DFT results

Formula; System; Functional; Remark; Result
interstitial O near the interface of amorphous Al2O3 on monolayer MoS2; 2.1 Å into the amorphous Al2O3 from interface 1, bonded to 1 Al + 1 O at charge +2, bonded to 2 Al + 1 H at charge -2; r2SCAN+rVV10; "one site in one model; a metastable level in HSE06; the glass itself may hold the carrier; includes a wider rearrangement of the stack; not converged with the cell's size; an unsure charge correction; its depth differs with its charge; the same calculation in HSE06 missed its lab check"; transition level above valence band of monolayer MoS2 (+2/+1) 0.69 eV
near-interface V_O, amorphous SiO2 on 1L MoS2; z = 7.3 Å into a-SiO2 (z = 0 at interface 2), bonding neighbors: 2 Si; HSE06+D3(BJ); "one site in one model; one charge is only metastable; this method missed its lab check"; "transition level above valence band of monolayer MoS2 (+1/0) -1.11 eV; transition level below conduction band of monolayer MoS2 (+1/0) 3.23 eV; transition level above valence band of amorphous SiO2 (+1/0) 1.63 eV; transition level below conduction band of amorphous SiO2 (+1/0) 5.84 eV"